DFT results

With r²SCAN+rVV10, we obtain for Ni-doped monoclinic ZrO2 (P21/c) with Ni on 9.38% of cation sites and charge-compensating vacancies on 4.69% of O sites (unstressed, disorder represented by a single Zr29Ni3O61 quasirandom cell) an effective coordination number of Ni of 5.1, a mean bond length of Ni of 2.057 Å, an effective coordination number of Zr of 6.5, a mean bond length of Zr of 2.130 Å, an effective coordination number of O of 3.4 and a mean bond length of O of 2.126 Å.
Calculations on P42/nmc-phase Hf0.5Zr0.5O2 whose cation sites are 6.25% Ni and whose O sites are 3.12% vacant, the vacancies compensating the dopant (unstressed, disorder represented by a single Hf15Zr15Ni2O62 quasirandom cell) with r²SCAN+rVV10 (remark: the tetragonal cell is distorted, and is tetragonal only on average) yield an effective coordination number of Ni of 4.9, a mean bond length of Ni of 2.036 Å, an effective coordination number of Hf of 6.5, a mean bond length of Hf of 2.125 Å, an effective coordination number of Zr of 6.8 and a mean bond length of Zr of 2.156 Å.
Calculations on polar o-HfO2 with 6.25% of the cations replaced by Ni and 3.12% of the O sites left vacant as compensation (unstressed, disorder represented by a single Hf30Ni2O62 quasirandom cell) with r²SCAN+rVV10 yield an effective coordination number of Ni of 4.9, a mean bond length of Ni of 2.045 Å, an effective coordination number of Hf of 6.6, a mean bond length of Hf of 2.124 Å, an effective coordination number of O of 3.4 and a mean bond length of O of 2.119 Å.
With r²SCAN+rVV10, we obtain for polar orthorhombic (Pca21) ZrO2 with Ni on 3.12% of the cation sites and compensating vacancies on 1.56% of the O sites (stress-free, one quasi-random Zr31NiO63 cell) an effective coordination number of Ni of 4.8, a mean bond length of Ni of 2.037 Å, an effective coordination number of Zr of 6.6, a mean bond length of Zr of 2.142 Å, an effective coordination number of O of 3.4 and a mean bond length of O of 2.139 Å.